Calculated properties

Within RPBE, interstitial F at the (211) twin boundary in C11b MoSi₂ (one solute per 0.85 nm² of boundary area) (remark: not checked against measurements) is found to have an energy of the solute at its most stable segregation site minus that at an interstitial site in bulk MoSi₂ of -2.98 eV.